Simulation summary

AgNa3H4O4 (Cm) was studied in PBEsol, where its calculated Eg^dir equals 1.225 eV.